- tetragonal MnNi₂Ga₃ in P4/mmm, #123, (110) slab, 7.7-Å-thick slab: N12 (remark: doubtful) density of states N(E) averaged over approximately EF ± 0.2 eV 0.534 states/eV per atom
- cubic CdPo in F-43m, #216, (110) slab, 14.2-Å-thick slab: DFT (LDA) E_vac − E_VBM 5.07 eV
- Pb3Sn2Se4Te in Cm, neutral Pb-on-Sn antisite (next to 6 Se), 30-atom cell, from the pure elements: DFT (PBEsol) E_f -0.18 eV
- tetragonal Tl₂HgGeTe₄ in I-42m, #121, (100) slab, 4.2-Å-thick slab: hybrid DFT (HSE06) computed smallest valence-to-conduction band gap at the same k-point 1.338 eV
- orthorhombic Sr₄TiCoO₈ in Cmmm, #65: SOGGA maximum local spin moment 0.700 μB
- Ca2TiNi3As4 in C222, Sn substituting for As (site 2 of 3), 1 in 12: DFT (PBEsol) density of states N(E) averaged over approximately EF ± 0.4 eV 0.492 states/eV per atom
- monoclinic SnWMoS₆ in Cm, #8: r2SCAN+D3(BJ) (remark: doubtful) electron band mass 1.05 m0
- rhombohedral Co₂ZnSn₄ in R-3m, #166, (10-11) slab, 3.6-Å-thick slab: r2SCAN+rVV10 E_surf 1.09 J/m2
- tetragonal TaNb₂MoCo₁₂ in I4mm, #107, neutral antisite Mo on the Co sublattice (site 3 of 4), 32-site supercell, all Δμ = 0 relative to the elemental phases: PET-OMat-S (machine-learned potential) E_f 1.09 eV
- rhombohedral W₃Te₄ in R-3, #148, (0001) slab, 7.8-Å-thick slab: HSE12+SOC E_vac − E_VBM 4.78 eV
- rhombohedral TeO₃ in R-3c, #167, In atom occupying a Te lattice site, 1 in every 8 substituted: DFT (r2SCAN) lattice parameter a 4.962 Å, c lattice constant 13.29 Å, mean dopant–neighbour distance over the 6 closest atoms 2.116 Å, change in cell volume per atom 2.351 %
- orthorhombic Au₂Cu in Pnma, #62: DFT (r2SCAN) density of states N(E) averaged over approximately EF ± 0.4 eV 0.287 states/eV per atom
- orthorhombic Ba₂Au₅Ag₅ in Pmmm, #47: DFT (PBEsol) E_form -0.34 eV/atom
- monoclinic Si₄CGe₃ in C2, #5: DFT (PBEsol) computed width of the largest electronic gap close to EF 0.344 eV, computed E_LUMO − E_HOMO 0.344 eV
- Hf2NbS3Te3 in P3m1, Sb substituting for Te (site 2 of 3), 1 in 12: DFT (LDA) (remark: doubtful: it includes the strain energy of another functional's geometry) substitutional energy 0.96 eV
- tetragonal Fe₂PtAu in P4/mmm, #123, (110) slab, 3.8-Å-thick slab: PBEsol+SOC net magnetic moment μ 1.66 μ_B/atom
- rhombohedral perovskite LaAlO₃, Nb atom occupying an Al lattice site, 1 in every 8 substituted: DFT (r2SCAN) (remark: doubtful) maximum local spin moment 0.920 μB
- α-Mg₂C₃, (100) slab, 10.5-Å-thick slab: TASK E_vac − E_VBM 4.62 eV
- tetragonal HfGeO₄ in P4/nbm, #125, (100) slab, 5.1-Å-thick slab: DFT (PBEsol) E_vac − E_VBM 7.38 eV
- rhombohedral Nb₆Ru₇ in R-3m, #166: r2SCAN+SOC (remark: doubtful: it includes the strain energy of another functional's geometry) E_form -0.16 eV/atom
- cubic La₂RuPd in Fm-3m, #225, (110) slab, 10.1-Å-thick slab: mBEEF (remark: doubtful: it includes the strain energy of another functional's geometry) E_surf 0.59 J/m2
- Sc4RhZnGa2 in R-3m, neutral Ga-on-Rh antisite, 32-atom cell: r2SCAN-L density of states N(E) averaged over approximately EF ± 0.4 eV 0.538 states/eV per atom
- monoclinic Sc₅SeS₅ in C2/m, #12: DFT (r2SCAN) volume per atom 19.6 A^3/atom
- ScNb2Si2 in P4/mbm, neutral Si vacancy, 30-atom cell: DFT (r2SCAN) mean radial shift ⟨Δr⟩ of the defect's first neighbours (negative if inward) 0.006 Å, largest host-atom relaxation distance 0.076 Å
- rhombohedral Ti₃InS₆ in R-3, #148, neutral missing Ti atom (site 1 of 2), calculated in a cell of 40 atoms: DFT (r2SCAN) (remark: doubtful) density of states N(E) averaged over approximately EF ± 0.4 eV 0.259 states/eV per atom
- trigonal CsSnSbBr₆ in P312, #149, (11-20) slab, 7.4-Å-thick slab: N12-SX computed smallest valence-to-conduction band gap at the same k-point 3.714 eV
- trigonal Ba₂Ag in P-3m1, #164: r2SCAN+SOC (remark: doubtful) average Fermi velocity 3.323 10⁵ m/s
- rock-salt SrS: evGW0@r2SCAN computed width of the largest electronic gap close to EF 4.194 eV, computed E_LUMO − E_HOMO 4.194 eV; vs measured: band gap = 4.1 eV (298 K)
- tetragonal TiIrGa₅ in P4/mmm, #123: vdW-DF2 density of states N(E) averaged over approximately EF ± 0.4 eV 0.480 states/eV per atom
- trigonal BaCaAsP in P3m1, #156: hybrid DFT (HSE06) computed E_gap 0.73 eV
- tetragonal Ga₃BP₄ in P-4m2, #115, Zn atom occupying a Ga lattice site (site 2 of 2), 1 in every 12 substituted: DFT (PBEsol) substitutional energy 0.60 eV
- tetragonal Ti₂RuAu in P4/mmm, #123, (110) slab, 4.3-Å-thick slab: HSE12s+SOC computed E_gap 0.00 eV